{"formula": "PdAl₃", "sg": "Pnma", "xc": "r²SCAN", "perceptual lightness L*": 81, "redness (a*)": 0.00, "yellowness (b*)": -2, "chroma (C*ab)": 2}